DFT results

Task: estimate the r2SCAN+rVV10 result for Mg-substituted ZnS in the layered hexagonal phase, kept flat, with Mg at 33.3% cation-site occupancy (relaxed lattice parameters and positions (zero stress), one Zn32Mg16S48 SQS, no configurational averaging).
Answer: Q_Bader(Zn), mean 1.01 e, Q_Bader(Mg), mean 1.69 e and Q_Bader(S), mean -1.24 e

Q: What does r2SCAN+rVV10 give for cubic zinc blende ZnO with S replacing 4.17% of the anions (Zn48O46S2 supercell, cell shape and volume relaxed to zero stress)?
A: The Q_Bader(Zn), mean is 1.27 e, the Q_Bader(O), mean is -1.28 e and the Q_Bader(S), mean is -0.99 e.